Calculated properties

Compound  Symmetry  Case  Theory  Remark  Result
monoclinic Cs<sub>2</sub>SiTeS<sub>2</sub>  C2/m, monoclinic  -  r²SCAN+rVV10  -  calculated band gap E<sub>g</sub> 2.69 eV
orthorhombic IrFe<sub>2</sub>  Cmcm, orthorhombic  -  r²SCAN  metallic, and in good metals electrons carry most of the heat  electronic thermal conductivity at 300 K from the Wiedemann–Franz law (PBEsol) 39 W/mK; B/G 2.14; P-wave velocity V<sub>P</sub> 5.28 km/s; speed of sound (transverse waves) 2.83 km/s; average speed of sound 3.16 km/s; θ<sub>Debye</sub> 400 K; κ<sub>L</sub>,min 1.1 W/mK
monoclinic AgPtSr<sub>4</sub>  C2/c, monoclinic  -  r²SCAN  -  average Bader charge of Sr 1.14 e; average Bader charge of Pt -2.39 e; average Bader charge of Ag -2.16 e
triclinic C<sub>8</sub>H<sub>7</sub>F<sub>3</sub>O<sub>6</sub>PbS  P-1, triclinic  -  r²SCAN+rVV10  -  number of electrons in occupied 2p states per C atom 2.6; C 2p-band center vs. VBM (occupied states) -5.55 eV; number of electrons in occupied 2p states per O atom 4.8; O 2p-band center vs. VBM (occupied states) -4.10 eV; number of electrons in occupied 3p states per S atom 1.4; S 3p-band center vs. VBM (occupied states) -7.12 eV
tetragonal Ni<sub>2</sub>TiCa  P4/mmm, tetragonal  -  r²SCAN  -  ΔH<sub>f</sub> -0.20 eV per atom
La2Pt6As  C2/m  -  r²SCAN  -  interband ε<sub>2</sub> at 3 eV 13; interband ε<sub>2</sub> at 5 eV 9.9
monoclinic SnSi<sub>7</sub>N<sub>10</sub>  Pc, monoclinic  -  r²SCAN  -  CBM effective mass 0.85 m_e
tetragonal RuW<sub>2</sub>V<sub>3</sub>  P4/mmm, tetragonal  -  r²SCAN  -  interband ε<sub>2</sub> at 3 eV 23; interband ε<sub>2</sub> at 5 eV 16
orthorhombic MgSc<sub>4</sub>Sb<sub>5</sub>  Immm, orthorhombic  Mössbauer signal from 121Sb nuclei  r²SCAN+rVV10  -  mean IS (vs. InSb) 1.02 mm/s
AlAsO4  P3121  -  r²SCAN  -  aluminum electric field gradient (V<sub>zz</sub>) 0.72 ×10²¹ V/m²; asymmetry parameter η of the Al EFG tensor 0.57; unsigned quadrupole coupling constant (QCC) of Al 2.56 MHz; position of the highest-frequency peak in the aluminum NQR spectrum 0.726 MHz; arsenic electric field gradient (V<sub>zz</sub>) 1.37 ×10²¹ V/m²; asymmetry parameter η of the As EFG tensor 0.85
monoclinic C<sub>2</sub>H<sub>6</sub>Cd  P2<sub>1</sub>/c, monoclinic  -  r²SCAN+rVV10  -  ΔE<sub>hull</sub> 193 meV/atom; cohesive energy 3.44 eV per atom; calculated density 2.65 g cm⁻³
orthorhombic Sr<sub>7</sub>SiN<sub>6</sub>  Pbcn, orthorhombic  -  r²SCAN  -  silicon electric field gradient (V<sub>zz</sub>) -0.33 ×10²¹ V/m²; asymmetry parameter η of the Si EFG tensor 0.76
tetragonal VCs<sub>2</sub>F<sub>4</sub>  I4/mmm, tetragonal  -  r²SCAN+U  -  closest V–F contact distance 2.08 Å; closest Cs–F contact distance 3.02 Å
CdZnTeSe  Cc  -  r²SCAN+rVV10  -  G 19.7 GPa; Young's modulus 52.6 GPa; negative ratio of transverse to axial strain 0.34; calculated density 5.69 g cm⁻³; inverse volume compressibility 53.4 GPa; universal anisotropy index A^U 0.93
triclinic C<sub>20</sub>H<sub>14</sub>MnO<sub>10</sub>  P-1, triclinic  -  r²SCAN+rVV10  -  calculated smallest direct gap 0.78 eV
orthorhombic Zn<sub>2</sub>Sc<sub>3</sub>Y  Pmc2<sub>1</sub>, orthorhombic  -  r²SCAN  -  average Bader charge of Y 1.31 e; average Bader charge of Sc 1.25 e; average Bader charge of Zn -2.53 e